Computed values

crystal	space group	theory	result
Pb$_{3}$Fe$_{2}$F$_{12}$	P$\bar{1}$, triclinic	r²SCAN+U	crystal density 6.66 g/cm3; energy relative to competing phases -5 meV atom⁻¹
(10$\bar{1}$)-oriented Fe$_{8}$Co$_{2}$Ga surface	C2/m, monoclinic	r²SCAN	surface energy γ 2.29 J/m²